DFT results

| compound | space group | theory | result |
|---|---|---|---|
| Lu2AgRuO6 | Pnnm | r²SCAN | current spin polarization along the optimal direction 0.0 %; largest altermagnetic splitting between spin-up and spin-down bands 0.00 eV; avg. altermagnetic splitting ΔE_avg 0.000 eV; energy of the lowest non-altermagnetic order relative to the lowest altermagnetic order -16.4 meV per magnetic atom |
| Cs2AgF5 | C2/m | HSE06, on r2SCAN's cells | pressure coefficient of the HSE06 band gap 72.2 meV per GPa |
| NaCa4(BO3)3 | Ama2 | an optimally tuned hybrid (PBE-based) | calculated band gap indirectness (E_dir − Eg) from the optimally tuned hybrid 0.00 eV; tuned short-range exact-exchange mixing parameter 33.9 %; quadratic spread of the Wannier function used to tune the functional 1.01 Å² |
| 12R-Ba4CeMn3O12 | - | r²SCAN | site magnetic moment (max.) 2.42 Bohr magnetons; Js 0.00 T; energy of the lowest non-ferromagnetic order relative to the ferromagnetic state -46 meV per magnetic atom |
| CsLi2BP2 | I4/mmm | HSE | calculated band-gap energy 2.5 eV |
| MnO2 | P4_2/m | r²SCAN | net spin moment 0.0 μB per atom |
| CsNa2Sb | Fm-3m | AFQMC on cohesion (against r2SCAN) | AFQMC correction to the cohesive energy 0.10 eV atom⁻¹ |
| RbHgClF2 | C2/m | HSE | calculated band-gap energy 4.0 eV |